DFT results

CoNi7 (P-6m2), (10-11) surface, ending in CoNi over 2 Ni | r²SCAN | work function: 4.51 eV
tetragonal MnNbO6Sr2 (1 0 1) (I4/m), outermost layer O, subsurface Mn | r²SCAN | work function: 5.54 eV
tetragonal BiSnZr (1 0 0) (P4/nmm), outermost layer BiSnZr, subsurface BiSnZr | r²SCAN+rVV10 | work function: 4.21 eV
hexagonal In3La3Pd2Zn (11-21) (P-62m), outermost layer ZnIn, subsurface La | r²SCAN | work function: 3.72 eV